Calculated properties

compound	system	method	remark	nuclear quadrupole interaction constant C_Q(¹¹⁵In) [MHz]
amorphous InGaZnO4	In atom (bonded to 6 O; 3.88 Å from the defect) at an O vacancy (charge +2; the missing O was bonded to 2 Ga and 1 Zn; nearest metals Zn at 1.9 Å, Ga at 2.1 Å, Ga at 2.7 Å, In at 3.6 Å and Ga at 3.8 Å)	HSE06 on r2SCAN geometries	such values missed their lab check, which had only other elements; a learned potential made the glass; includes a lasting rearrangement of the glass	240